Within PET-OMAD-S (machine-learned potential), tetragonal TaK2SBr5 in I4mm is found to have a lowest zone-center optical phonon frequency (negative if imaginary) of -26.53 1/cm.
rhombohedral VCr3Cu2S8 in R-3m was studied in SevenNet-0 (machine-learned potential), where its lowest zone-center optical phonon frequency (negative if imaginary) equals -50.42 1/cm.
tetragonal AlGaSrS4 in P4/nbm was studied in PET-OMat-S (machine-learned potential), where its lowest zone-center optical phonon frequency (negative if imaginary) equals 55.22 1/cm.
Within PET-OMat-S (machine-learned potential), PtPd2In in P4/mmm is found to have a lowest zone-center optical phonon frequency (negative if imaginary) of 106.2 1/cm.
Within MACE-MPA-0 (machine-learned potential), monoclinic Al4CuIr3 in P2/m is found to have a lowest zone-center optical phonon frequency (negative if imaginary) of 71.62 1/cm.
Within SevenNet-l3i5 (machine-learned potential), cubic Pb2ZrCaO6 in F-43m is found to have a lowest zone-center optical phonon frequency (negative if imaginary) of -210.8 1/cm.
Within DFT (PBEsol), Ti2AlSi2 in Immm is found to have a lowest zone-center optical phonon frequency (negative if imaginary) of 140.7 1/cm.
Within rev-vdW-DF2, Au2Bi2O2SSe in P4mm is found to have a lowest zone-center optical phonon frequency (negative if imaginary) of -111.0 1/cm.
Within HISS, tetragonal PdIr5 in P4/mmm is found to have a lowest zone-center optical phonon frequency (negative if imaginary) of 76.60 1/cm.
rhombohedral Pb4ZnS5 in R-3m was studied in MACE-MPA-0 (machine-learned potential), where its lowest zone-center optical phonon frequency (negative if imaginary) equals -47.50 1/cm.
Within PET-OMat-S (machine-learned potential), orthorhombic ZnLu2Si2 in Immm is found to have a lowest zone-center optical phonon frequency (negative if imaginary) of 87.21 1/cm.
Within DFT (r2SCAN), cubic Sn3Ge5 in P-43m is found to have a lowest zone-center optical phonon frequency (negative if imaginary) of 63.02 1/cm.